{"formula": "VW₂C₂N", "sg": "Amm2, no. 38", "xc": "PET-OMAD-S (machine-learned potential)", "remark": "without LO-TO splitting", "highest phonon wavenumber at q = 0 (without LO–TO splitting) [cm^-1]": 692}
{"formula": "CaLaNi₂Si₄", "sg": "Amm2, no. 38", "case": "(100)-plane biaxial strain: +1%", "xc": "r2SCAN meta-GGA", "remark": "without LO-TO splitting", "highest phonon wavenumber at q = 0 (without LO–TO splitting) [cm^-1]": 384}
{"formula": "Cd₄SSeTe₂", "sg": "R3m, no. 160", "case": "(0001)-plane biaxial strain: -1%", "xc": "HSE06 hybrid DFT", "remark": "without LO-TO splitting", "highest phonon wavenumber at q = 0 (without LO–TO splitting) [cm^-1]": 269}
{"formula": "In₃N₂P", "sg": "P3m1, no. 156", "case": "+1% axial strain in the [112̄0] direction", "xc": "DFT (PBEsol)", "remark": "without LO-TO splitting", "highest phonon wavenumber at q = 0 (without LO–TO splitting) [cm^-1]": 531}
{"formula": "SrSn₄Se₅", "sg": "Immm, no. 71", "xc": "DFT (PBEsol)", "remark": "without LO-TO splitting", "highest phonon wavenumber at q = 0 (without LO–TO splitting) [cm^-1]": 181}
{"formula": "VGeSi", "sg": "I4mm, no. 107", "xc": "PET-OMAD-S (machine-learned potential)", "remark": "without LO-TO splitting", "highest phonon wavenumber at q = 0 (without LO–TO splitting) [cm^-1]": 339}
{"formula": "SrCa₂F₆", "sg": "P3̄1m, no. 162", "xc": "PET-OMat-S (machine-learned potential)", "remark": "without LO-TO splitting", "highest phonon wavenumber at q = 0 (without LO–TO splitting) [cm^-1]": 377}
{"formula": "MgBiO₃", "sg": "R3̄, no. 148", "case": "(101̄0)-plane biaxial strain: +1%", "xc": "MACE-MPA-0 (machine-learned potential)", "remark": "without LO-TO splitting", "highest phonon wavenumber at q = 0 (without LO–TO splitting) [cm^-1]": 523}